According to HSE06, a substitutional lithium dopant in cubic diamond (carbon) (charge -1, spin 1, about Cs symmetry, nucleus: C with 4 C at 1.53 to 1.55 Å, 2.38 Å from the atom with the most spin, mean of 4 alike) has an isotropic ¹³C hyperfine coupling a of 14.1 MHz, an axial ¹³C hyperfine coupling b (A∥ = a + 2b) of 2.40 MHz, a net spin on the atom (in its Voronoi cell) of 0.035 electrons, a net s spin on the atom (in its PAW sphere) of 0.004 electrons and a net p spin on the atom (in its PAW sphere) of 0.023 electrons.
At the ωB97M-V/C-PCM//B3LYP-D4 with no outer waters and a literature proton hydration energy level, the aqueous equilibrium [Ru(SO4)2(H2O)4]⁻ ⇌ [Ru(SO4)2(OH)(H2O)3]²⁻ + H⁺ (ligand, in any protonation state: sulfate) (remark: the same calculation in ωB97M-V/SMD missed its lab check) shows a pKa at 25 °C of 1.3.
At the r²SCAN+rVV10 level, the reaction 1/2 Br2(g) → Br(surface) on initially unpassivated silicon (111), 2×2 adatom model with rest atoms, after adsorbing 7.8 bromine atoms per nm² (simulation cell with a 1.53 nm² cross-section parallel to the surface) (remark: this method missed its lab check on metals; a rebuilt layer, which a real surface needn't reach) shows a mean reaction energy (from zero up to this coverage) of -2.34 eV and a mean reaction energy (from 5.2 per nm² up to this coverage) of -2.26 eV.
According to DD-r²SCAN + one-dimensional multiphonon theory with HSE06 coupling, an antimony substitutional on lanthanum in hexagonal lanthanum(III) oxide (P3̄m1) (spin magnetic moments of 1 and 0 μB in charge states -1 and -2, respectively, metastable in charge state -1) (remark: one charge is never the lowest (negative U); from an extrapolated curve; depends on where the coupling is taken; such values missed their lab check badly, and real capture can be far faster) has a direct multiphonon capture cross-section at 300 K (electron capture at charge -1) of 4.2e-19 cm².
According to PBEsol on HSE06 geometries, the complex formed by a scandium substitutional on gallium and the nitrogen self-interstitial in gallium(III) nitride (GaN) (charge +1, spin 1, about Cs symmetry, nucleus: Ga with 4 N at 1.90 to 1.98 Å, 2.71 Å from the atom with the most spin, mean of 2 alike) has a quadrupole coupling eQVzz/h of ⁶⁹Ga of 44.4 MHz and a net spin on the atom (in its Voronoi cell) of 0.040 electrons.
At the r2SCAN level, BAs (space group F-43m) doped with 5.7×10²⁰ cm⁻³ Si occupying 1.56% of the As sublattice (periodic charge-neutral doping, pristine r2SCAN lattice constants, SOC not included) (remark: the same calculation in HSE06 missed its lab check) shows a calculated change in the band gap (undoped host with as many holes in jellium) of 0.009 eV, an optical effective mass (undoped host with as many holes in jellium) of 0.327 m_e and a unscreened plasma energy (undoped host with as many holes in jellium) of 1.55 eV.
According to DD-RSH-CAM, a boron substitutional on tin in ordered inverse spinel dizinc stannate (P4₁22) (remark: this method missed its lab check on levels) has an emission width at 300 K (electron capture at charge 0) of 0.71 eV.
At the r²SCAN ΔSCF on r²SCAN+rVV10 geometries level, a C atom (in C12H10Co2O6; bonded to O and Co, and to N of the surface; one of 2 alike) of reacted dicobalt hexacarbonyl tert-butylacetylene (rearranged) on bare (101̄0) face of AlN (coverage = 0.59/nm2) (remark: its lab check passed, but had no case like this; other products may be lower; less sure, as electrons probably drifted into a level that the hole pulls down) shows a core-level C 1s binding energy (from the vacuum level of the adsorbate-free surface, calibrated to one measured line) of 291.99 eV.
At the r2SCAN level, the complex formed by a nitrogen substitutional on carbon and an oxygen substitutional on carbon in 4H-carborundum (4H polytype, charge -1, C1 symmetry, local vibrational mode: the highest of 2, an asymmetric Si-O-Si stretch) shows a harmonic wavenumber of 1026 cm-1, a harmonic wavenumber (¹⁸O in place of ¹⁶O at the defect's O) of 995 cm-1 and a harmonic wavenumber (¹³C in place of ¹²C at a nearby C) of 1019 cm-1.
According to PBEsol, the band of the O-H stretch of OH bonded to Ga (one mode per cell) at the reacting site before the step O-HfCl3* + H2O → O-HfCl2(OH)* + HCl (earlier: HfCl4 binds at O-H and loses Cl as HCl) on amorphous InGaZnO₄ surface model (OH coverage = 6.9 nm⁻²) (cell covering 1.2 square nanometres) (remark: such values missed their lab check in r2SCAN+rVV10; one small patch, and a learned potential made the glass; other bonds also changed, which the equation doesn't show) has a harmonic wavenumber of 3704 cm-1.
At the transition-state theory on rev-vdW-DF2 with r²SCAN+rVV10's prefactor level, the Zn adatom on single-layer 1T-PtSe₂ (remark: the same calculation in r2SCAN+rVV10 missed its lab check on barriers; only a scale, as the barrier is under 3 kT) shows a rate per path of hopping in the easiest direction (25 °C) of 1.9e+12 s⁻¹, a rate per path of hopping in the easiest direction (100 °C) of 2.3e+12 s⁻¹, a rate per path of hopping in the easiest direction (250 °C) of 2.9e+12 s⁻¹ and a rate per path of hopping in the easiest direction (400 °C) of 3.3e+12 s⁻¹.
At the PBEsol level, V-doped rutile TiO₂ (4 V on Ti sites and 1 Ti vacancy per 16 formula units) (lowest-energy configuration found, relaxed to zero stress, space group C2, parent rutile axes with a ≤ b) (remark: not checked against measurements) shows a lattice constant a of 4.578 Å, a lattice constant b of 4.578 Å, a lattice constant c of 2.925 Å, a volume per formula unit of 30.65 Å³ and a largest deviation of a cell angle from 90° of 0.2 degrees.
According to r²SCAN+rVV10, single Ga atom on free-standing ML 1H-WSe₂ with a pair of nearest-neighbour vacant Se columns (remark: not checked against measurements; leaving the opening costs more) has a barrier to pass through the sheet from where it lands of 0.55 eV and a barrier to pass through the sheet from its deepest site of 0.69 eV.
At the DD-r²SCAN level, a nickel substitutional on tin in rutile stannic oxide (spin magnetic moments of 1 and 0 μB in charge states +1 and 0, respectively) (remark: a lower electronic state was found; such values missed their lab check) shows an emission width at 0 K (electron capture at charge +1) of 0.50 eV.
At the ωB97M-V/SMD//B3LYP-D4 level, the aqueous cleavage of the Si-Ge bond of SiH-Ge at a corner of a ten-atom cage cut from silicon and capped with H, as on a (111) face, with Si elsewhere (a cluster model of SiGe) by water (extra explicit H2O: 3, medium: pure water, mechanism: associative) (remark: this method missed its lab check; rough, as its top isn't a saddle; ωB97M-V's barriers for Ge and SiGe are far above those from measured etch rates) shows a gas-phase electronic part of the Gibbs energy barrier at 25 °C of 203.1 kJ/mol, a continuum solvation part of the Gibbs energy barrier at 25 °C of -124.4 kJ/mol, a zero-point part of the Gibbs energy barrier at 25 °C of -2.8 kJ/mol, a thermal enthalpy part of the Gibbs energy barrier at 25 °C of 2.8 kJ/mol and an entropic (-TΔS) part of the Gibbs energy barrier at 25 °C of 37.1 kJ/mol.
At the r2SCAN level, cadmium diffusion via vacancies in niobium metal (Nb) (Im3̄m) (on the Nb sublattice, in a pair with one Nb vacancy) shows a Bader charge of Cd (at the transition state) of -0.70 e, a magnetic moment of Cd (at the transition state) of 0 μB, a relaxation volume (at the transition state) of -6.1 Å³ and a shortest Cd-Nb distance (at the transition state) of 2.90 Å.
According to harmonic transition-state theory on optB88-vdW//rev-vdW-DF2, the reaction Ir(EtCp)(cod)* + O* → Ir(cyclo[C(CH2CH2)CHCHCHCH])(cod)* + OH* on Ir(100) (cod: 1,5-cyclooctadiene) (remark: the same calculation in rev-vdW-DF2 missed its lab check on barriers; an adsorbate's ring lies on the surface, and has nearly left its metal; a lower path, on which other bonds change too, may exist) has a log10 of the backward rate constant in s⁻¹ (300 °C, per site at unit coverages) of -22.6.
At the PBE0-D3(BJ)/SMD//B3LYP-D4 level, SiGe cluster model GeH(SiH₃)₂-H undergoing Ge-H oxidation by aqueous ClO⁻ (oxidation by a one-step mechanism, 1 mol dm⁻³ etchant, 3 explicit water molecules added) (remark: this method missed its lab check; B3LYP-D4 and ωB97M-V disagree, so the saddle may be misplaced; only the oxidant's O transfer was searched, and its Cl transfer may be much faster; ωB97M-V's barriers for Ge and SiGe are far above those from measured etch rates) shows a Gibbs energy barrier at 25 °C (largest rise from the reactants or any minimum reached first) of 102.0 kJ/mol and a log10 of the Eyring rate per bond in s⁻¹ (25 °C, 1 mol/L of etchant) of -5.1.
According to PBEsol, the band of the C-H stretch of CH bonded to two C and Hf (5 modes per cell) at the reacting site before the step O-H* + (O)2Hf(C5H5)(NMe2)* → (O)3Hf(C5H5)* + HNMe2 (earlier: HfCp(NMe2)3 binds at O-H and loses NMe2 as HNMe2, then the grafted group loses NMe2 as HNMe2 to another O-H) on amorphous SiO2 with 4.1 OH per nm² (1.5 nm² cell) (remark: such values missed their lab check in r2SCAN+rVV10; one small patch, and a learned potential made the glass) has a harmonic wavenumber (intensity-weighted mean) of 3146 cm-1.
At the HSE06 level, the complex formed by a sodium substitutional on zinc and a sodium substitutional on zinc in zinc(II) oxide (ZnO) (charge -1, spin 1/2, about Cs symmetry, nucleus: Zn with 4 O at 1.94 to 1.98 Å, 1.98 Å from the atom with the most spin, mean of 2 alike) shows a quadrupole coupling eQVzz/h of ⁶⁷Zn of 16.8 MHz, a field-gradient asymmetry η of 0.51, a net spin on the atom (in its Voronoi cell) of 0.005 electrons, a net s spin on the atom (in its PAW sphere) of -0.004 electrons, a net p spin on the atom (in its PAW sphere) of -0.007 electrons and a net d spin on the atom (in its PAW sphere) of 0.016 electrons.
According to HSE06, a Si dangling bond (backed by two Si and one O) with added SH near the interface of HfO2/SiO2 on Si(001) (0.5 Å into the Si from interface 4, the lower (001) face of Si against SiO2) (remark: one site in one model; shallow levels aren't counted; a lower structure may be missing; its depth differs with its charge) has a stable charge across the gap of Si of 0.00 e.
At the DLPNO-CCSD(T)/CBS//B3LYP-D4 plus ωB97M-V/SMD solvation level, the aqueous cleavage of the Si-O bond of SiH(SiH3)2-OH (a cluster model of silicon) by OH⁻ (3 added explicit waters, c(etchant) = 1 mol/L, along the associative path) (remark: this method missed its lab check) shows a Gibbs energy of the reactant complex relative to the separated reactants (25 °C) of -17.1 kJ/mol, a Gibbs energy of the first transition state relative to the separated reactants (Si-O forms, 25 °C) of 39.5 kJ/mol, a Gibbs energy of the intermediate relative to the separated reactants (adduct, 25 °C) of 18.9 kJ/mol, a Gibbs energy of the second transition state relative to the separated reactants (Si-O breaks and H transfer, 25 °C) of 39.9 kJ/mol and a Gibbs energy of the product complex relative to the separated reactants (25 °C) of -16.9 kJ/mol.
At the harmonic transition-state theory on optB88-vdW//rev-vdW-DF2 level, the dissociation of SiHCl₃* into SiCl₃* and H* on the Si-terminated TaSi₂(101̄2) surface precovered with 7.9 Si atoms/nm² (1.53 nm² of surface per periodic cell) (remark: the same calculation in rev-vdW-DF2 missed its lab check on clean surfaces' barriers) shows a log10 of the forward rate constant in s⁻¹ (200 °C) of 4.5, a log10 of the forward rate constant in s⁻¹ (300 °C) of 5.8, a log10 of the forward rate constant in s⁻¹ (400 °C) of 6.7, a log10 of the backward rate constant in s⁻¹ (300 °C, per site at unit coverages) of 5.9 and a log10 of the reaction probability per collision from the gas (300 °C) of -5.2.
According to RPBE on rescaled r²SCAN geometries, a freestanding 1.12-nm-thick (110)-oriented thin film of wolfram (W) (Im3̄m) (5 atomic layers thick, top surface covered by an ordered hydrogen overlayer at 7 atoms nm⁻²) (remark: this method missed its lab check on elements' work functions) has a work function (mean of the top and bottom faces) of 4.54 eV.
According to r²SCAN+rVV10, a single Zr atom adsorbed on clean orthorhombic NiSi(010) (Pnma axes, b shortest) (remark: this method missed its lab check on metal adatoms; the thin slab distorts; the surface is metastable, as it has a lower form; one such structure, met by chance) has an adsorption energy from the free atom, once it has entered or rearranged the surface of -7.192 eV.
According to G0W0@ωB97X-D3(BJ)//ωB97X-D3(BJ), gaseous B(SiCl3)Cl2 (name: dichloro(trichlorosilyl)borane) has a binding energy of occupied level 7 (counted from the highest, with levels of like energy grouped) of 15.1 eV, a binding energy of occupied level 8 (counted from the highest, with levels of like energy grouped) of 15.5 eV, a binding energy of occupied level 9 (counted from the highest, with levels of like energy grouped) of 17.2 eV and a binding energy of occupied level 10 (counted from the highest, with levels of like energy grouped) of 18.6 eV.
At the r2SCAN level, an extra Co atom in amorphous SiO2 of low density (charge 0, mean over cells' lowest sites) (remark: the glass is a bond-switching model) shows a Bader charge of Co of 0.38 e and a net spin moment of 1 μB.
According to PBEsol on HSE06 geometries, a Si dangling bond (backed by two Si and one O) (charge 0; spin moment 1 μB; 0.6 Å into the Si from the interface; nearest its centre are Si at 0.0 Å, O at 1.7 Å and Si at 2.3 Å) in a stack of (001)Si/Al₂O₃ structure (remark: atoms' shifts narrowly missed their lab check; one small model of the interface) has an initial-state Si 2p binding-energy shift caused by the defect (mean over 2 atoms 3.9 Å from the defect's centre) of -0.01 eV, an initial-state Si 2p binding-energy shift caused by the defect (one atom 4.0 Å from the defect's centre) of 0.01 eV and an initial-state O 1s binding-energy shift caused by the defect (one atom 4.0 Å from the defect's centre) of 0.01 eV.
At the HISS level, a magnesium substitutional on zirconium in monoclinic zirconium oxide (P2₁/c) (spin magnetic moments of 2 and 1 μB in charge states +2 and +1, respectively) (remark: the same atoms are lower as another defect; such values missed their lab check) shows a vertical emission energy if radiative (electron capture at charge +2) of 3.91 eV.
At the RPBE on r²SCAN geometries level, an Au atom occupying an W site in amorphous W₃₉Si₂₃N₃₈ (avg. over sites) (remark: not checked against measurements; a learned potential made the glass; sites were chosen for an easy hop of the host's atom) shows a barrier to hop into a neighbouring W vacancy of 1.37 eV.
According to r²SCAN+rVV10, an orthorhombic (Pca2_1) Hf₀.₅Zr₀.₅O₂(001) ferroelectric capacitor with Ti-terminated TiN(111) electrodes at zero bias (8 cation planes thick, ordered alloy, rock-salt TiN strained to fit the film, abrupt single-domain model, polarization counted from cubic fluorite, with Nb in place of all the outermost cations and 1/2 O added for each outermost cation at its top interface, polarized away from the top interface, planes counted from the interface that the polarization points away from) (remark: not checked against measurements; the film became distorted at an interface) has a mean cation Bader charge in cation plane 1 of 2.05 e, a mean cation Bader charge in cation plane 2 of 2.66 e, a mean cation Bader charge in cation plane 3 of 2.67 e, a mean cation Bader charge in cation plane 4 of 2.67 e, a mean cation Bader charge in cation plane 5 of 2.67 e and a mean cation Bader charge in cation plane 6 of 2.64 e.
At the rev-vdW-DF2 level, an ordered monolayer of the phosphonic acid C6H7O3P (R-PO(OH)2 → RPO3H* + H*, R = phenyl, H* on a surface anion) on bare tetragonal SrTiO3(001), SrO-ended (molecular coverage 3.3 nm⁻², 1 per periodic cell) (remark: this kind of calculation missed its lab check; such tilts were far too large; protons moved, so the layer isn't quite the equation's product) shows a tilt of the tails from the surface normal of 17 degrees.